Computed values

layered perovskite distrontium ruthenate (I4/mmm), iron at the ruthenium position, 1-in-5 replacement | HSE (remark: doubtful: the average over energy may be far from the value at the Fermi level itself, and can even change the other way) | density of states within about 0.4 eV of the Fermi energy: 0.090 states/eV per atom